First-principles data

Q: What does r2SCAN give for Li7Mg6 in R-3m?
A: The shear modulus is 13 GPa and the Young's modulus is 34 GPa.

Task: estimate the r²SCAN+U+rVV10 result for chromium(III) oxychloride in Pmmn.
Answer: shear modulus 36 GPa and Young's modulus 87 GPa